{"formula": "Mn₂NNiPt", "sg": "No. 123", "case": "under 10 GPa pressure", "xc": "DFT (PBEsol)", "volume per atom [A^3/atom]": 10.6}
{"formula": "Tl3SeO4F", "sg": "I4/mcm", "xc": "r2SCAN meta-GGA", "remark": "doubtful", "electron band mass [m_0]": 0.52}
{"formula": "Hf₂MnSn₂Zr₄", "sg": "No. 38", "xc": "DFT (PBEsol)", "theoretical band gap [eV]": 0.00}
{"formula": "Be₂STe₃Zn₂", "sg": "No. 160", "xc": "r2SCAN meta-GGA", "θ_D from the mean sound velocity [K]": 304.5}
{"formula": "CdMn₈Ta₃", "sg": "No. 156", "xc": "MACE-MPA-0 (machine-learned potential)", "polycrystalline shear modulus in the Voigt-Reuss-Hill approximation [GPa]": 65.80, "Young's modulus E in the Hill approximation [GPa]": 177.6, "elastic stiffness coefficient c11 [GPa]": 288.9, "elastic stiffness coefficient c12 [GPa]": 157.4, "elastic stiffness coefficient c13 [GPa]": 143.6, "elastic stiffness coefficient c33 [GPa]": 299.2}
{"formula": "Nb5Ir4Pd", "sg": "P4/mmm", "xc": "DFT (PBEsol)", "E_f [eV/atom]": -0.51}
{"formula": "ordered Sn₀.₇₅Ge₀.₂₅Te", "sg": "No. 13", "xc": "AM05", "theoretical minimum direct band gap [eV]": 0.172}
{"formula": "Mn₃PdSn₄Y₂", "sg": "No. 115", "xc": "AM05", "remark": "doubtful: it includes the strain energy of another functional's geometry", "E_f [eV/atom]": -0.17}
{"formula": "C₂H₆N₁₀O₂", "sg": "No. 2", "case": "under 3 GPa pressure", "xc": "HLE16", "theoretical minimum direct band gap [eV]": 3.449}
{"formula": "Ag₃Ba₂NiSi₂", "sg": "No. 156", "xc": "PBEsol+DMFT", "largest lasting magnetic moment of any d shell in the paramagnetic regime [μB]": 0.087, "largest instantaneous d-shell magnetic moment [μB]": 0.933, "m*/m_band": 1.145}
{"formula": "Ir₂Sc₃Zn", "sg": "No. 123", "xc": "PET-OMat-S (machine-learned potential)", "volume per atom [A^3/atom]": 17.4}
{"formula": "In₇Pb₅", "sg": "No. 25", "case": "biaxial ε_∥ = +2.25%, (001) plane", "xc": "HISS", "volume per atom [A^3/atom]": 28.7}
{"formula": "GeMnO₂", "sg": "No. 36", "xc": "SCAN+rVV10", "largest atomic spin magnetic moment [μB]": 4.378}
{"formula": "Fe₅MnPt₄", "sg": "No. 123", "xc": "HSE06 hybrid DFT", "net magnetization [μB per atom]": 2.19}
{"formula": "RbKTe5", "sg": "Cm", "xc": "MACE-MPA-0 (machine-learned potential)", "polycrystalline shear modulus in the Voigt-Reuss-Hill approximation [GPa]": 4.80, "Young's modulus E in the Hill approximation [GPa]": 12.85, "Poisson's ratio ν_H in the Hill approximation": 0.339, "polycrystalline longitudinal sound velocity [km s⁻¹]": 2.093, "transverse wave speed c_T in a polycrystalline solid [km s⁻¹]": 1.034, "θ_D from the mean sound velocity [K]": 100.8}
{"formula": "AsCaP", "sg": "No. 33", "xc": "HSE06 hybrid DFT", "theoretical band gap [eV]": 1.79}
{"formula": "R-Nb₂O₅", "case": "+2% (010) biaxial strain, out-of-plane dimension fixed", "xc": "TASK", "m_h* (harmonic average over directions) [m_0]": 2.079}
{"formula": "AuCsMnTe₂", "sg": "No. 67", "case": "++− spin pattern", "xc": "HSE06 hybrid DFT", "remark": "doubtful: the k-mesh, or the interpolation on it, may be too coarse", "energy relative to the solution from a ferromagnetic initial guess [meV per Mn atom]": -95.67}
{"formula": "KNdO₂", "sg": "No. 166", "xc": "DFT (PBEsol)", "net magnetization [μB per atom]": 0.75}
{"formula": "Ag3Rh3Cu6Al4", "sg": "Cm", "xc": "MACE-MPA-0 (machine-learned potential)", "remark": "without LO-TO splitting", "highest Γ-point phonon frequency [1/cm]": 323}
{"formula": "NbO₅Ta", "sg": "No. 6", "xc": "HSE06 hybrid DFT", "theoretical minimum direct band gap [eV]": 3.755}
{"formula": "Ba₃Ge₄", "sg": "No. 71", "xc": "r2SCAN meta-GGA", "longest Ge–neighbour distance in the first coordination sphere [Å]": 2.589}
{"formula": "CoGe₃Pd₃Ti₂", "sg": "No. 38", "xc": "SevenNet-l3i5 (machine-learned potential)", "polycrystalline shear modulus in the Voigt-Reuss-Hill approximation [GPa]": 40.67, "Young's modulus E in the Hill approximation [GPa]": 112.4, "Poisson's ratio ν_H in the Hill approximation": 0.382, "polycrystalline longitudinal sound velocity [km s⁻¹]": 5.052, "transverse wave speed c_T in a polycrystalline solid [km s⁻¹]": 2.211, "θ_D from the mean sound velocity [K]": 299.1}
{"formula": "BaMn₂Sn₂", "sg": "No. 139", "xc": "optB86b-vdW", "net magnetization [μB per atom]": 0.00}
{"formula": "Mg₄Se₅TeZn₂", "sg": "No. 156", "xc": "PET-MAD-S 1.6 (machine-learned potential)", "lowest optical phonon frequency at Γ (imaginary shown as negative) [1/cm]": 28.45}
{"formula": "ZnBi2O4", "sg": "C2/m", "xc": "DFT (PBEsol)", "remark": "doubtful", "electron band mass [m_0]": 0.85}
{"formula": "YBiO4", "sg": "I41/amd", "xc": "r2SCAN meta-GGA", "remark": "doubtful", "m_h* (harmonic average over directions) [m_0]": 1.302}
{"formula": "Hf₂O₈Pb₂Zr", "sg": "No. 12", "xc": "r2SCAN meta-GGA", "volume per atom [A^3/atom]": 15.8}
{"formula": "CoNi₅Pt₂", "sg": "No. 139", "case": "+0.75% uniaxial strain parallel to [001]", "xc": "EAM (force field)", "E(ε) − E(0) [meV/atom]": 0.133, "axial stress under uniaxial loading (tensile positive) [GPa]": 0.493}
{"formula": "CdHg3STe3", "sg": "Amm2", "xc": "r2SCAN meta-GGA", "volume per atom [A^3/atom]": 33.1}
{"formula": "MgO₆TaTi₂", "sg": "No. 146", "case": "biaxial ε_∥ = +0.8%, (0001) plane", "xc": "PET-OMat-S (machine-learned potential)", "volume per atom [A^3/atom]": 11.0}
{"formula": "Pt₃S₂Se₃Te", "sg": "No. 8", "case": "-4.5% (010) biaxial strain, out-of-plane dimension fixed", "xc": "DFT (PBEsol)", "electronic density of states near the Fermi level (within about 0.2 eV) [states/eV per atom]": 0.251, "E(ε) − E(0) [meV/atom]": 42.41, "avg. in-plane stress (+ = tension) [GPa]": -8.089}